Calculated properties

rMS-RPBEl predicts that neutral palladium on the zirconium site (site 2 of 2) in hexagonal ZrPdAs [P63/mmc] (36-atom supercell, elemental reference states) (remark: doubtful: it includes the strain energy of another functional's geometry) has a defect formation energy of 2.45 eV.
PBEsol gives monoclinic Ag2HfS2Se [C2/m] a theoretical band gap of 0.93 eV.
HISS gives trigonal AuAg3In2 [P3m1] a density of states within about 0.4 eV of the Fermi level of 0.264 states/eV per atom.
DD-r2SCANH predicts that a nickel atom occupying a gallium lattice site in wolframite-type GaTaO4 (doped with 12.5% nickel) has a theoretical gap between filled and empty levels of 2.827 eV, a net spin moment of the cell of 3 μB and a largest spin moment on one atom of 2.250 μB.
HSE06 gives tetragonal Mg2Sc2Ag3Zn [P-4m2] an energy of formation of -0.28 eV/atom.
PBEsol predicts that the (11-20) surface of CaLaNi4Ge2 [P-6m2] (6.1 Å film) has a work function of 3.73 eV.
HSE06 predicts that a tellurium atom occupying a bromine lattice site (site 2 of 2) in triclinic CaHBr2 [P-1] (substitution level 1/16) has a lattice constant a of 4.364 Å, a lattice constant b of 7.422 Å, a lattice constant c of 10.35 Å, a mean distance from the doped site to its 3 nearest neighbours of 3.143 Å and a change in volume per atom of 5.685 %.
LDA predicts that an antimony atom occupying a phosphorus lattice site (next to 2 Hf and 4 Zr) in cubic ordered Hf0.25Zr0.75P [Pm-3m] (substitution level 1/16) has a density of states within about 0.4 eV of the Fermi level of 0.460 states/eV per atom.